DFT results

Crystal & Symmetry & System & Method & Result \\
\hline
TiAu2Ag6 & P-1 & on the lattice of MnAu2Ag6 & PBEsol & DOS near E$_{F}$ (about ±0.2 eV) 0.469 states/eV per atom \\
strontium scandium niobium oxide (Sr$_{2}$ScNbO$_{6}$) & #87 & - & vdW-DF2 & enthalpy of formation -3.58 eV/atom \\